With r²SCAN, we obtain for cubic LiZrPdAl (P-43m, No. 215) an electronic density of states near the Fermi level (within about 0.4 eV) of 0.273 states/eV per atom.